First-principles data

| compound | method | average linear thermal expansion coefficient at room temperature from r2SCAN+U in the full quasi-harmonic approximation [ppm/°C] | fraction of the positive contribution to thermal expansion canceled by modes with negative Grüneisen parameters at room temperature (r2SCAN+U) [%] |
|---|---|---|---|
| garnet-type Mn₃Cr₂Ge₃O₁₂ | r2SCAN+U | 10.6 | 0.00 |
| wolframite-type NiWO₄ | r2SCAN+U | 7.1 | 0.00 |